Calculated properties

With DFT (r2SCAN), we obtain for Al1 In1 Pt1 [Pnma] a free-carrier plasma frequency of 5.36 eV, an rms band velocity at the Fermi level of 7.65 ×10⁵ m/s, a resistivity–mean free path product (ρλ) of 14.4 ×10⁻¹⁶ Ω m², a min. plasma freq. of 4.71 eV, a largest principal plasma frequency of 6.05 eV and a product of resistivity and electron mean free path along the most favourable axis of 12.0 ×10⁻¹⁶ Ω m².
Calculations on Bi1 Cr4 Se8 [R-3m] with DFT (r2SCAN) yield a free-carrier plasma frequency of 1.38 eV, an rms band velocity at the Fermi level of 2.10 ×10⁵ m/s, a resistivity–mean free path product (ρλ) of 61.7 ×10⁻¹⁶ Ω m², a min. plasma freq. of 0.99 eV, a largest principal plasma frequency of 1.53 eV and a product of resistivity and electron mean free path along the most favourable axis of 48.7 ×10⁻¹⁶ Ω m².
Calculations on YMg2Pt2 [I4/mmm] with DFT (r2SCAN) yield a free-carrier plasma frequency of 5.35 eV, an rms band velocity at the Fermi level of 6.89 ×10⁵ m/s, a resistivity–mean free path product (ρλ) of 12.7 ×10⁻¹⁶ Ω m², a min. plasma freq. of 5.01 eV, a largest principal plasma frequency of 5.97 eV and a product of resistivity and electron mean free path along the most favourable axis of 11.5 ×10⁻¹⁶ Ω m².
Calculations on Al1 Dy2 Ge2 [P4/mbm] with DFT (r2SCAN) yield a free-carrier plasma frequency of 3.21 eV, an rms band velocity at the Fermi level of 4.94 ×10⁵ m/s, a resistivity–mean free path product (ρλ) of 25.4 ×10⁻¹⁶ Ω m², a min. plasma freq. of 2.89 eV, a largest principal plasma frequency of 3.76 eV and a product of resistivity and electron mean free path along the most favourable axis of 18.5 ×10⁻¹⁶ Ω m².
With DFT (r2SCAN), we obtain for P5 Pd12 [I4/m] a free-carrier plasma frequency of 3.21 eV, an rms band velocity at the Fermi level of 3.54 ×10⁵ m/s, a resistivity–mean free path product (ρλ) of 18.2 ×10⁻¹⁶ Ω m², a min. plasma freq. of 3.04 eV, a largest principal plasma frequency of 3.53 eV and a product of resistivity and electron mean free path along the most favourable axis of 14.8 ×10⁻¹⁶ Ω m².
With DFT (r2SCAN), we obtain for Cr1 Rh1 [C2/m] a free-carrier plasma frequency of 4.08 eV, an rms band velocity at the Fermi level of 3.44 ×10⁵ m/s, a resistivity–mean free path product (ρλ) of 11.1 ×10⁻¹⁶ Ω m², a min. plasma freq. of 2.97 eV, a largest principal plasma frequency of 4.55 eV and a product of resistivity and electron mean free path along the most favourable axis of 9.28 ×10⁻¹⁶ Ω m².
Calculations on Al1 C2 Se1 Ti4 [P-6m2] with DFT (r2SCAN) yield a free-carrier plasma frequency of 2.79 eV, an rms band velocity at the Fermi level of 4.18 ×10⁵ m/s, a resistivity–mean free path product (ρλ) of 27.0 ×10⁻¹⁶ Ω m², a min. plasma freq. of 1.77 eV, a largest principal plasma frequency of 3.17 eV and a product of resistivity and electron mean free path along the most favourable axis of 21.0 ×10⁻¹⁶ Ω m².
With r2SCAN+rVV10, we obtain for In1 Ta2 Te4 [Imm2] a free-carrier plasma frequency of 1.82 eV, an rms band velocity at the Fermi level of 2.80 ×10⁵ m/s, a resistivity–mean free path product (ρλ) of 43.3 ×10⁻¹⁶ Ω m², a min. plasma freq. of 0.60 eV, a largest principal plasma frequency of 2.45 eV and a product of resistivity and electron mean free path along the most favourable axis of 24.1 ×10⁻¹⁶ Ω m².
With DFT (r2SCAN), we obtain for Fe2 Mn1 [Immm] a free-carrier plasma frequency of 3.45 eV, an rms band velocity at the Fermi level of 2.85 ×10⁵ m/s, a resistivity–mean free path product (ρλ) of 13.4 ×10⁻¹⁶ Ω m², a min. plasma freq. of 2.68 eV, a largest principal plasma frequency of 3.82 eV and a product of resistivity and electron mean free path along the most favourable axis of 11.5 ×10⁻¹⁶ Ω m².
Calculations on Er1 In1 Pt4 [F-43m] with DFT (r2SCAN) yield a free-carrier plasma frequency of 3.79 eV, an rms band velocity at the Fermi level of 4.09 ×10⁵ m/s and a resistivity–mean free path product (ρλ) of 14.5 ×10⁻¹⁶ Ω m².
With DFT (r2SCAN), we obtain for Mg2 N1 Ni6 [Fm-3m] a free-carrier plasma frequency of 2.50 eV, an rms band velocity at the Fermi level of 2.07 ×10⁵ m/s, a resistivity–mean free path product (ρλ) of 24.3 ×10⁻¹⁶ Ω m² and a degree of transport spin polarisation of 44 %.
Calculations on Al2 Sc2 Zn1 [P4/mbm] with DFT (r2SCAN) yield a free-carrier plasma frequency of 3.00 eV, an rms band velocity at the Fermi level of 4.04 ×10⁵ m/s, a resistivity–mean free path product (ρλ) of 24.3 ×10⁻¹⁶ Ω m², a min. plasma freq. of 2.88 eV, a largest principal plasma frequency of 3.22 eV and a product of resistivity and electron mean free path along the most favourable axis of 19.5 ×10⁻¹⁶ Ω m².
Calculations on Ni1 Rh8 [I4/mmm] with DFT (r2SCAN) yield a free-carrier plasma frequency of 4.90 eV, an rms band velocity at the Fermi level of 2.96 ×10⁵ m/s, a resistivity–mean free path product (ρλ) of 6.73 ×10⁻¹⁶ Ω m², a min. plasma freq. of 4.89 eV, a largest principal plasma frequency of 4.92 eV and a product of resistivity and electron mean free path along the most favourable axis of 6.50 ×10⁻¹⁶ Ω m².
With DFT (r2SCAN), we obtain for Ca1 La1 Mg17 [R3m] a free-carrier plasma frequency of 3.09 eV, an rms band velocity at the Fermi level of 4.73 ×10⁵ m/s, a resistivity–mean free path product (ρλ) of 25.8 ×10⁻¹⁶ Ω m², a min. plasma freq. of 3.06 eV, a largest principal plasma frequency of 3.14 eV and a product of resistivity and electron mean free path along the most favourable axis of 25.2 ×10⁻¹⁶ Ω m².
Calculations on Cu1 Mg2 Pt3 [Cmmm] with DFT (r2SCAN) yield a free-carrier plasma frequency of 6.33 eV, an rms band velocity at the Fermi level of 8.91 ×10⁵ m/s, a resistivity–mean free path product (ρλ) of 11.4 ×10⁻¹⁶ Ω m², a min. plasma freq. of 6.00 eV, a largest principal plasma frequency of 6.77 eV and a product of resistivity and electron mean free path along the most favourable axis of 9.92 ×10⁻¹⁶ Ω m².
With DFT (r2SCAN), we obtain for Ge3 Ir6 La1 Si1 [P-6m2] a free-carrier plasma frequency of 2.72 eV, an rms band velocity at the Fermi level of 3.52 ×10⁵ m/s, a resistivity–mean free path product (ρλ) of 26.9 ×10⁻¹⁶ Ω m², a min. plasma freq. of 2.49 eV, a largest principal plasma frequency of 3.11 eV and a product of resistivity and electron mean free path along the most favourable axis of 23.9 ×10⁻¹⁶ Ω m².
Calculations on Pd3 Pt1 Sr2 Zn4 [P-4m2] with DFT (r2SCAN) yield a free-carrier plasma frequency of 3.52 eV, an rms band velocity at the Fermi level of 6.21 ×10⁵ m/s, a resistivity–mean free path product (ρλ) of 27.3 ×10⁻¹⁶ Ω m², a min. plasma freq. of 2.15 eV, a largest principal plasma frequency of 4.04 eV and a product of resistivity and electron mean free path along the most favourable axis of 21.4 ×10⁻¹⁶ Ω m².
With DFT (r2SCAN), we obtain for Fe2 Hf3 Ir1 [P4/mmm] a free-carrier plasma frequency of 4.12 eV, an rms band velocity at the Fermi level of 5.13 ×10⁵ m/s, a resistivity–mean free path product (ρλ) of 15.5 ×10⁻¹⁶ Ω m², a min. plasma freq. of 3.97 eV, a largest principal plasma frequency of 4.41 eV and a product of resistivity and electron mean free path along the most favourable axis of 14.8 ×10⁻¹⁶ Ω m².
With r2SCAN+U, we obtain for Fe1 Mg2 O4 [Fd-3m] a free-carrier plasma frequency of 1.81 eV, an rms band velocity at the Fermi level of 1.41 ×10⁵ m/s, a resistivity–mean free path product (ρλ) of 24.6 ×10⁻¹⁶ Ω m² and a degree of transport spin polarisation of 100 %.
With DFT (r2SCAN), we obtain for Al1 Cu1 [P4/nmm] a free-carrier plasma frequency of 7.06 eV, an rms band velocity at the Fermi level of 10.7 ×10⁵ m/s, a resistivity–mean free path product (ρλ) of 11.1 ×10⁻¹⁶ Ω m², a min. plasma freq. of 5.94 eV, a largest principal plasma frequency of 7.57 eV and a product of resistivity and electron mean free path along the most favourable axis of 10.0 ×10⁻¹⁶ Ω m².
Calculations on Ga2 In5 Y4 [P2/m] with DFT (r2SCAN) yield a free-carrier plasma frequency of 3.61 eV, an rms band velocity at the Fermi level of 4.94 ×10⁵ m/s, a resistivity–mean free path product (ρλ) of 19.6 ×10⁻¹⁶ Ω m², a min. plasma freq. of 2.50 eV, a largest principal plasma frequency of 4.70 eV and a product of resistivity and electron mean free path along the most favourable axis of 12.0 ×10⁻¹⁶ Ω m².
Calculations on Al1 Sc2 Sn2 [Immm] with DFT (r2SCAN) yield a free-carrier plasma frequency of 4.27 eV, an rms band velocity at the Fermi level of 5.68 ×10⁵ m/s, a resistivity–mean free path product (ρλ) of 16.1 ×10⁻¹⁶ Ω m², a min. plasma freq. of 2.83 eV, a largest principal plasma frequency of 5.29 eV and a product of resistivity and electron mean free path along the most favourable axis of 12.0 ×10⁻¹⁶ Ω m².
With DFT (r2SCAN), we obtain for Lu1 Ni4 P2 [P42/mnm] a free-carrier plasma frequency of 2.74 eV, an rms band velocity at the Fermi level of 2.33 ×10⁵ m/s, a resistivity–mean free path product (ρλ) of 17.1 ×10⁻¹⁶ Ω m², a min. plasma freq. of 2.50 eV, a largest principal plasma frequency of 3.17 eV and a product of resistivity and electron mean free path along the most favourable axis of 13.0 ×10⁻¹⁶ Ω m².
With r2SCAN+rVV10, we obtain for Bi3 Mg1 Pd4 Sr2 [P-4m2] a free-carrier plasma frequency of 3.87 eV, an rms band velocity at the Fermi level of 5.66 ×10⁵ m/s, a resistivity–mean free path product (ρλ) of 19.6 ×10⁻¹⁶ Ω m², a min. plasma freq. of 2.91 eV, a largest principal plasma frequency of 4.26 eV and a product of resistivity and electron mean free path along the most favourable axis of 16.1 ×10⁻¹⁶ Ω m².